Formula  Symmetry  Case  Method  Remark  Result  lab value
trigonal AgSb₂AlTe₅  P3m1, #156  -  r2SCAN+rVV10  -  electronic density of states near the Fermi level (within about 0.2 eV) 0.187 states/eV per atom  -
WMo  Cmmm  -1% biaxial strain in the (100) plane  PET-OMat-S (machine-learned potential)  without LO-TO splitting  highest Γ-point phonon frequency 251 cm^-1  -
trigonal ordered In₀.₅Al₀.₅N  P3m1, #156  -  PET-OMat-S (machine-learned potential)  -  cell volume per atom 13.2 Å³ per atom  -
orthorhombic Fe₂GaO₄  Imma, #74  (001) plane strained biaxially by -2.4%  PBE  -  distance from oxygen to the furthest atom in its first coordination sphere 2.091 Å; lattice strain Δd/d_0 of the (001) planes 2.895 %  -
InGa2As2Sb  P3m1  -2.4% uniaxial strain along [1-100]  PBE+D3(BJ)  -  cell volume per atom 27.0 Å³ per atom  -
orthorhombic YTaO₄  Imm2, #44  -  PBEsol  -  density 4.257 g/cm^3; avg. NN distance r_NN 1.938 Å  YTaO4 (phase not stated): density = 7.5 g/cm³ (Nb-activated phosphor)
Ba3SeTe2  P-6m2  P-6m2 order with 19% unlike pairs  PBEsol  -  total energy minus that of the P-6m2 configuration in which 38% of pairs are unlike -11.02 meV per atom  -
SbFeO3  R3m  -1.5% uniaxial strain along [0001]  r2SCAN  -  net magnetic moment μ 0.00 Bohr magnetons per atom  -